First-principles data

When CoRuNiAl in P4/nmm (1/1 superlattice) is calculated with TM, the net spin moment is 0.49 Bohr magnetons per atom. We ran PBEsol on ordered YSi0.5Ge0.5 in Amm2 (3/3 superlattice) and found that its average DOS within approximately ±0.4 eV of the Fermi level is 0.513 states/eV per atom.